Calculated properties

We ran HSE06 on r2SCAN geometries on an O atom (bonded to 1 Ga and 3 Zn; 3.42 Å from the defect) at an O vacancy (charge +2; the missing O was bonded to 1 Ga and 2 Zn; nearest metals Zn at 2.3 Å, Zn at 2.4 Å, Ga at 2.5 Å, Zn at 2.9 Å and Ga at 3.0 Å) in amorphous mixed oxide of indium, gallium and zinc in the atomic proportions 1:3:6 (remark: such values missed their lab check; a learned potential made the glass; the sign means little, as η is near 1) and found that its C_Q(¹⁷O) is -3.07 MHz.